First-principles data

With r2SCAN on HSE06 geometries, we obtain for a defect pair of Mg at the Al position and Mg at the Al position in theta-Al₂O₃ (charge +1, spin 3/2, on the Al site with 4 O at a mean 1.77 Å and the Al site with 6 O at a mean 1.93 Å, about C1 symmetry, nucleus: O with 3 Al at 1.78 to 1.96 Å, 4.84 Å from the atom with the most spin) a quadrupole coupling eQVzz/h of ¹⁷O of -1.09 MHz and a net spin on the atom (in its Voronoi cell) of 0.234 electrons.
With r2SCAN ΔSCF, we obtain for Pb on Ga's site in wurtzite GaN (space group P63mc) (charge -1, atom: Pb with 4 N at 2.33 to 2.41 Å, part of the defect) (remark: such values missed their lab check, which had only other elements; the frozen core may make Pb's shifts too large) a core-level Pb 4f binding-energy shift (relative to Pb on Ga's site at charge +1) of -2.15 eV, an initial-state part of the Pb 4f shift (relative to Pb on Ga's site at charge +1) of -2.11 eV and a final-state (screening) part of the Pb 4f shift (relative to Pb on Ga's site at charge +1) of -0.04 eV.
With HSE06 on r2SCAN geometries, we obtain for a Zn atom (with a share of the trapped electrons; neighbours O at 1.95, 2.01 and 2.09 Å; nearest metal Ga at 2.54 Å; 1.67 Å from the defect) at an O vacancy with one H 2.1 Å away (charge -1; as H on metal; the missing O was bonded to 1 Ga and 2 Zn; the metals nearest to the vacant site are Ga at 1.4 Å, Zn at 1.7 Å, Zn at 1.7 Å, Zn at 2.9 Å and Ga at 3.2 Å) in a-Ga-Zn-O (cation ratio Ga:Zn = 1:5) (remark: such values missed their lab check; a learned potential made the glass; metals trap two of the electrons, and in HSE06 such forms are almost never as stable as charge +1) a quadrupole coupling C_Q of ⁶⁷Zn of -16.4 MHz and a field-gradient asymmetry η of 0.81.
Calculations on the etch step (*O)2(*S)SiF + HF(g) + NH3(g) → (*O)2SiF2 + *SH + NH3(g) (HF breaking the Si-S back bond, with NH3 as the proton's relay; S in place of one of the site's O neighbours) on α-cristobalite SiO₂(101) at a single-silanol coverage of 4.9 groups/nm² (1.63 nm² supercell) with HSE06-D3(BJ)//r2SCAN+rVV10 (remark: r2SCAN+rVV10 missed its lab check on barriers; a proton is already shared or passed in the adsorbed state) yield an activation barrier (from the adsorbed state) of 1.17 eV and an overall barrier (largest rise from any state to a later one, desorption included) of 1.60 eV.
Calculations on the gas-phase ion-pair dissociation e⁻ + CHF₂CF₂CHF₂ → CHF₂CF₂CF₂⁺ + H⁻ + e⁻ (parent molecule: 1,1,2,2,3,3-hexafluoropropane) with CCSD(T)//ωB97X-D3(BJ) (remark: not checked against measurements) yield a thermochemical threshold energy at 0 K of 12.56 eV.
Calculations on the overall reaction WO₂Cl₂(g) + 2NH₃(g) = W(s) + N₂(g) + 2HCl(g) + 2H₂O(g) with CCSD(T) with measured sublimation enthalpies yield a reaction enthalpy at 298 K of 1.40 eV.
Calculations on interstitial Ar in monoclinic HfO2 (space group P21/c) with HSE06 (remark: the carriers may be the host's own; a lower state may be missing; the host's gap may be too narrow; this method missed its lab check) yield a transition level below conduction band (0/-1) of 0.26 eV.
With r2SCAN+rVV10, we obtain for the reaction O-H* + O-SiH2(NEt2)* → (O)2SiH2* + HNEt2 (later ligand exchange; following O-H* + SiH2(NEt2)2 → O-SiH2(NEt2)* + HNEt2; the grafted Si is bonded to one O of the surface) on Si(100)-(2×1), with one OH and one H on each dimer, and every OH on the same side of the row (1.18 nm² cell) a zero-point correction to the activation barrier of 0.03 eV.
Calculations on the reaction Si3H8* → SiH3SiH2SiH2* + H* on Ni-terminated δ-Ni2Si(100) (axes b < a < c) precovered with 2.9 CH2CHCH2 per nm² (1.05 nm² cell) with optB88-vdW//rev-vdW-DF2 (remark: the same calculation in rev-vdW-DF2 missed its lab check on clean surfaces' barriers; the layer rearranges into a higher form than its reference, and a lower one may exist; an adsorbate has partly split; it may split as it lands) yield an activation barrier from the adsorbed reactant of 0.38 eV.
With r²SCAN, we obtain for a defect pair of N at the O position and Ti at the In position in c-In₂O₃ (charge +3, C1 symmetry, local vibrational mode: the 2nd highest of 2 found about its light atoms, mainly a stretch of Ti-N) (remark: its lab check passed, but had no case like this; may lie within the host's longitudinal optical band) a harmonic wavenumber of 642 cm-1, a harmonic wavenumber (¹⁵N in place of ¹⁴N at the defect's N) of 639 cm-1 and a harmonic wavenumber (⁴⁶Ti in place of ⁴⁸Ti at a Ti 1.98 Å from the defect's N) of 644 cm-1.
With optB88-vdW//rev-vdW-DF2, we obtain for ZnF₂* → ZnF* + F* on Pt(111) (remark: this method puts whole depositions too far uphill) a reaction energy (each species adsorbed separately) of 0.20 eV.
Calculations on non-crystalline In–Ga–Zn oxide with [In]:[Ga]:[Zn] = 1:3:6 (pristine structure) with HSE06 ΔSCF on r2SCAN geometries (remark: such values missed their lab check; a learned potential made the glass) yield a change in the mean binding-energy difference O 1s less Ga 2p (relative to crystalline β-Ga2O3, mean over 8 quenched samples) of -0.22 eV, a change in the mean binding-energy difference O 1s less Ga 2p (relative to crystalline β-Ga2O3, lowest of 8 quenched samples) of -0.30 eV, a change in the mean binding-energy difference O 1s less Ga 2p (relative to crystalline β-Ga2O3, highest of 8 quenched samples) of -0.15 eV, a scatter (1σ) of the change in the mean binding-energy difference O 1s less Ga 2p (over 8 quenched samples) of 0.05 eV, a change in the mean binding-energy difference O 1s less In 3d (relative to crystalline In2O3, mean over 8 quenched samples) of 0.19 eV and a change in the mean binding-energy difference O 1s less In 3d (relative to crystalline In2O3, lowest of 8 quenched samples) of 0.01 eV.
With r²SCAN, we obtain for N1 Zr1 (space group #225) (uniaxial strain ⊥ (111), zero transverse strain) (remark: past the first instability in r2SCAN) a distance between the Zr-N neighbours that the load stretches most (at 36% tensile strain) of 2.598 Å, a distance between the Zr-N neighbours that the load stretches most (at 39% tensile strain) of 2.625 Å, a distance between the Zr-N neighbours that the load stretches most (at 42% tensile strain) of 2.653 Å, a distance between the Zr-N neighbours that the load stretches most (at 45% tensile strain) of 2.681 Å, a distance between the Zr-N neighbours that the load stretches most (at 48% tensile strain) of 2.710 Å and a distance between the Zr-N neighbours that the load stretches most (at 51% tensile strain) of 2.739 Å.
With RPBE//rev-vdW-DF2, we obtain for CH₃N(C)CH₂C(CH₃)O on Ni(111) (remark: the same calculation in rev-vdW-DF2 missed its lab check) a formation energy (against CH4(g), NH3(g), H2O(g) and H2(g)) of 7.42 eV.
With transition-state theory with Eckart tunneling on PBE0-D3(BJ)//ωB97X-D3(BJ), we obtain for the gas-phase conversion of WOCl₄ to WO(SiCl₃)Cl₃ via silylation by Si₂Cl₆ with release of SiCl₄ (remark: not checked against measurements) a log10 of the rate constant in cm³ molecule⁻¹ s⁻¹ (100 °C, high-pressure limit) of -43.1, a log10 of the rate constant in cm³ molecule⁻¹ s⁻¹ (200 °C, high-pressure limit) of -37.3, a log10 of the rate constant in cm³ molecule⁻¹ s⁻¹ (300 °C, high-pressure limit) of -33.6 and a log10 of the rate constant in cm³ molecule⁻¹ s⁻¹ (400 °C, high-pressure limit) of -30.9.
With r²SCAN, we obtain for a defect pair of Mo at the W position and a H interstitial in 2H-WS₂ (space group #194) (2H polytype, at the measured lattice, charge +1, Cs symmetry, local vibrational mode: the 3rd highest of 5) an isotope shift of the harmonic wavenumber (D in place of the defect's H) of -202.6 cm-1 and a harmonic H/D wavenumber ratio (D in place of the defect's H) of 1.373.
With HSE06, we obtain for a vacant Si site near the boundary between HfO₂ and a Si(001) substrate (4.6 Å into the Si from interface 2, the lower (001) face of Si against HfO2, at a site bonded to 4 Si, Fermi level at the VBM of Si, against Si) (remark: one site in one model; not checked against measurements) a formation energy (charge +2) of 3.72 eV, a formation energy (charge +1) of 3.58 eV and a formation energy (charge 0) of 3.44 eV.
Calculations on gaseous CuCl(PH3) (name: chloro(phosphine)copper) with B2GP-PLYP-D3(BJ)//ωB97X-D3(BJ) (remark: not checked against measurements; this method's vertical and adiabatic electronic energies are in an impossible order, so at least one is poor) yield a vertical ionization energy of 9.36 eV.
With optB88-vdW//rev-vdW-DF2, we obtain for SiH₃N(CH₃)₂* → SiH₂N(CH₃)₂* + H* on Ru/Si-terminated CsCl-type RuSi(110) with 12.3 F/nm² preadsorbed (0.97 nm² surface supercell) (remark: the same calculation in rev-vdW-DF2 missed its lab check on clean surfaces' barriers; the surface itself rearranges; the layer rearranges into a lower form than its reference; an adsorbed state may be short-lived; it may split as it lands; the layer has a lower arrangement that the search missed; counts from the reactant's rearranged layer; may include a further rebuilding of the surface) an activation barrier from the adsorbed reactant of 0.49 eV.
Calculations on the reaction MoO2(acac)2(g) + 4 HCOOH(g) → Mo(s) + 11 HCHO(g) + 3 CO(g) (acac: acetylacetonate) with rev-vdW-DF2 (remark: this method missed its lab check, putting depositions too far uphill) yield an electronic reaction energy of 15.82 eV, a reaction free energy with each gas at 1 bar (200 °C) of 7.80 eV, a reaction free energy with each gas at 1 bar (300 °C) of 6.37 eV and a reaction free energy with each gas at 1 bar (400 °C) of 4.95 eV.
With RPBE//rev-vdW-DF2, we obtain for the reaction HCOOH* → COOH* + H* on Rh(111) precovered with 1.9 acac per nm² (1.57 nm² cell, acac: acetylacetonate) (remark: the clean surface's value is doubtful; the clean surface's cell may differ in width) an energy of the transition state less that on the clean surface, both relative to the gas of 0.24 eV.
With DD-r2SCAN, we obtain for Si on C's site next to interstitial O in 4H-SiC (space group P63mc) (on the quasi-cubic site of C, net spin 1 μB at charge +1 and 0 μB at charge 0) (remark: one charge is never the lowest (negative U)) a mass-weighted displacement ΔQ between the charge states (+1/0) of 2.13 amu^½ Å and a largest displacement of an atom between the charge states (+1/0) of 0.23 Å.
With ωB97M-V//PBE0-D3(BJ), we obtain for the gas-phase reaction ZrCl3(NHEt) → ZrCl3(NH2) + C2H4 (remark: not checked against measurements) a Gibbs energy of reaction at 500 K and 1 bar of -9 kJ/mol.
Calculations on the band of the symmetric Co-C stretch of CH bonded to two C and Co (one mode per cell) at the reacting site after the step CoCp(CO)2 → Co(C5H5)(CO)* + CO* on bare Ir(111) (1.0 nm² cell) with PBEsol (remark: such values missed their lab check in r2SCAN+rVV10; the product may have lower forms) yield a harmonic wavenumber of 440 cm-1.